Computed values

We ran r2SCAN on a sheet of V2MnBr6 (C2/m) (2 layers) (remark: not the ground state) and found that its largest spin moment on one atom is 4.525 μB. When the (100) facet of PrTeCl (#129) (d_slab = 4.4 Å) is calculated with PBEsol+SOC, the largest spin moment on one atom is 1.957 μB and the largest orbital moment on one atom, in size is 1.644 μB. We ran MS0 on Mn₃Al₉Si (#194) and found that its largest spin moment on one atom is 1.826 μB. We ran HSE06 on Mg2ZnNiO4 (Pm) and found that its largest spin moment on one atom is 1.723 μB. We ran HSE06 on Pu₂SOF₂ (#115) (remark: doubtful: the result may have an error that comes from the set-up or the analysis) and found that its largest spin moment on one atom is 4.567 μB. When a neutral vanadium self-interstitial in BeV₂O₆ (#5) (36-atom simulation cell) is calculated with r2SCAN+D3(BJ)-ATM (remark: doubtful: differences from other cells or methods may come from unequal k-meshes, smearings or other settings), the largest spin moment on one atom is 0.910 μB. When FrRbMnF5 (Pmmm) is calculated with PBEsol, the largest spin moment on one atom is 3.282 μB. When the (010) facet of chromium sesquioxide (#71) (d_slab = 3.9 Å) is calculated with HSE06 (remark: not the ground state), the largest spin moment on one atom is 2.909 μB. We ran PBEsol+SOC on NiSnF₆ (#148) and found that its largest spin moment on one atom is 1.689 μB and its largest orbital moment on one atom, in size is 0.168 μB. When the (010) facet of YScMn₂CSi₂ (#8) (d_slab = 3.7 Å) is calculated with PBEsol (remark: doubtful: this method may have relaxed the cell to another structure than the given one), the largest spin moment on one atom is 1.617 μB. We ran HSE12s on the (11-20) surface of Sr2CoCuP2 (P-6m2) (5.9 Å film) and found that its largest spin moment on one atom is 1.934 μB. We ran PBEsol on Y₂CoS₂Te₂O₁₄ (#2) and found that its largest spin moment on one atom is 2.513 μB. When Cu3V2O8 (P-1) is calculated with r2SCAN+D3(BJ)-ATM, the largest spin moment on one atom is 0.681 μB. When Pb on the Ga site (Pb_Ga) in In₃GaN₄ (#115) (1-in-8 replacement) is calculated with HSE12s, the largest spin moment on one atom is 0.039 μB. When the (010) surface of NaMn3O6 (C2/m) (4.2 Å film) is calculated with HSE06, the largest spin moment on one atom is 3.073 μB. When BaCu₃O₄ (#65) is calculated with EV93 (remark: doubtful: the moment doesn't fit the electron count, so bands are partly filled on this k-mesh), the largest spin moment on one atom is 0.435 μB.